{"compound": "gaseous bis(N,N'-diisopropylacetamidinato)magnesium (Mg(iPr-amd)2)", "system": "Mg atom (bonded to 4 N), isolated molecule", "method": "r2SCAN+rVV10", "bond length Mg-N [Å]": 2.05}
{"compound": "dried amorphous SiO2, with strained, exposed Si and 1.4 free OH per nm²", "system": "surface Si atom (bonded to 3 O, and to N of the adsorbate; 1.4 Å below the adsorbate-free surface's top heavy atom) beside reacted SiH(NMe2)3 (split into C4H13N2Si (on O) and C2H6N (on Si)), coverage 0.69 per nm²", "method": "r2SCAN ΔSCF on r2SCAN+rVV10 geometries", "remark": "its lab check passed, but had no case like this; one small patch, and a learned potential made the glass; the surface is metastable, as it has a lower form; other products may be lower", "core-level Si 2p3/2 binding energy (from the vacuum level of the adsorbate-free surface, calibrated to one measured line) [eV]": 108.34, "core-level Si 2p3/2 binding-energy shift (relative to the substrate's own line) [eV]": -0.47, "initial-state part of the Si 2p3/2 shift (relative to the substrate's own line) [eV]": -0.34, "final-state (screening) part of the Si 2p3/2 shift (relative to the substrate's own line) [eV]": -0.13}
{"compound": "a-Al2O3 (7.2 OH/nm²)", "system": "O atom (bonded to H and C; accepting an H bond from O, donating an H bond to O) of intact adsorbed acetylacetone (enol), θ = 0.90 nm⁻²", "method": "r2SCAN ΔSCF on r2SCAN+rVV10 geometries", "remark": "not checked against measurements; one small patch, and a learned potential made the glass; the surface is metastable, as it has a lower form", "core-level O 1s binding-energy shift (relative to O bonded to H and C in gaseous Hacac) [eV]": 0.60, "initial-state part of the O 1s shift (relative to O bonded to H and C in gaseous Hacac) [eV]": 1.49, "final-state (screening) part of the O 1s shift (relative to O bonded to H and C in gaseous Hacac) [eV]": -0.89}
{"compound": "Pb-doped tetragonal (P42/nmc) ZrO2 with Pb on 9.38% of cation sites and compensating vacancies on 4.69% of O sites", "system": "fully relaxed Zr29Pb3O61 supercell, one special quasi-random structure", "method": "PBEsol", "remark": "the same calculation in r2SCAN+rVV10 missed its lab check; the tetragonal cell is distorted, and is tetragonal only on average", "mean static permittivity (at fixed strain)": 32.7, "lowest principal static permittivity (at fixed strain)": 27.7, "middle principal static permittivity (at fixed strain)": 33.1, "highest principal static permittivity (at fixed strain)": 37.3}
{"compound": "clean Si(001)-(2×1) apart from the reaction site", "system": "reaction H* + H* → H2(g) (recombinative desorption) at facing atoms of two dimer rows (Si-H and Ge-H), 2.36 nm² surface cell", "method": "r2SCAN+rVV10", "remark": "not checked against measurements; a bare dimer is flat rather than buckled in some state; a state with two lone dangling bonds may have a lower, spin-polarized form; includes a rearrangement after desorption; its electronic state is in doubt", "desorption energy of the gaseous product [eV]": -0.37}
{"compound": "monoclinic HfO2", "space_group": "P21/c", "system": "interstitial Ta, net spin 0 μB at charge +3 and 1 μB at charge +2", "method": "HSE06", "remark": "the spin is unsure; a lower electronic state was found; such values missed their lab check", "relaxation energy (charge +3, from the geometry of charge +2) [eV]": 0.92, "Huang Rhys factor (charge +3, from the geometry of charge +2)": 26, "effective phonon energy (charge +3, along the +3/+2 configuration coordinate) [meV]": 28, "relaxation energy (charge +2, from the geometry of charge +3) [eV]": 0.95, "Huang Rhys factor (charge +2, from the geometry of charge +3)": 26, "effective phonon energy (charge +2, along the +3/+2 configuration coordinate) [meV]": 29}
{"compound": "InGaZnO4 quenched into the amorphous state at 3 K ps⁻¹", "system": "In atom (bonded to 6 O; to 5 O without the defect; 2.55 Å from the defect) at interstitial H (charge -1; as a hydroxyl; nearest metals Zn at 2.3 Å, Zn at 2.5 Å, In at 2.6 Å, In at 2.6 Å and Ga at 3.0 Å)", "method": "LAK on r2SCAN geometries", "remark": "such values missed their lab check, which had only other elements; a learned potential made the glass; it may ionize in a larger cell; metals trap two of the electrons, and in HSE06 such forms are almost never as stable as charge +1", "quadrupole coupling C_Q of ¹¹⁵In [MHz]": -177}
{"compound": "alpha-germanium(II) telluride", "space_group": "R3m", "system": "interstitial N atom, under the most favourable growth conditions for the dopant, Δμ_N = -1.03 eV relative to the elemental phase", "method": "r2SCAN+rVV10 with HSE06 band edges", "remark": "a lower state may be missing; not checked against measurements", "formation energy with Fermi level at valence band top (charge +1) [eV]": 3.44, "formation energy with Fermi level at valence band top (charge -1) [eV]": 3.00, "formation energy with Fermi level at valence band top (charge -3) [eV]": 3.94, "formation energy with Fermi level in mid gap [eV]": 2.64}
{"compound": "NiSi(010) (bare, space group Pnma, shortest axis b)", "system": "MoOCl4 adsorbed, 1.13 nm² supercell", "method": "transition-state theory on r2SCAN+rVV10", "remark": "not checked against measurements; the slab has a lower form", "Arrhenius activation energy of molecular desorption (250 °C) [eV]": 4.54, "log10 of the prefactor of molecular desorption in s⁻¹ (250 °C)": 17.8, "log10 of the rate constant of molecular desorption in s⁻¹ (150 °C)": -36.2, "log10 of the rate constant of molecular desorption in s⁻¹ (250 °C)": -25.9, "log10 of the rate constant of molecular desorption in s⁻¹ (350 °C)": -18.9, "log10 of the rate constant of molecular desorption in s⁻¹ (450 °C)": -13.9}
{"compound": "Ir", "space_group": "Fm-3m", "system": "slip by 1/6[11-2] on (111), beside an intrinsic fault, as in twinning", "method": "r2SCAN", "slip vector length [Å]": 1.570}
{"compound": "the aqueous conversion of [Sb(C2H3O2)(OH)2(H2O)] (seesaw, singlet, ligand bound by 1 carboxyl O) to [Sb(C2H3O2)(OH)2] (trigonal pyramidal, singlet, ligand bound by 1 carboxyl O)", "system": "balanced by liquid water; ligand, in any protonation state: acetate", "method": "ωB97M-V/SMD//B3LYP-D4 with no outer waters", "remark": "not checked against measurements", "standard Gibbs energy change at 25 °C [kJ/mol]": -7.5}
{"compound": "polar orthorhombic (Pca21) ZrO2 with Bi on 6.25% of the cation sites and compensating vacancies on 1.56% of the O sites", "system": "stress-free, one quasi-random Zr30Bi2O63 cell, uniform polarization reversal with the polar and spacer layers swapping roles", "method": "HSE06 on r2SCAN+rVV10 geometries", "remark": "not checked against measurements", "switching barrier [meV per formula unit]": 39.1}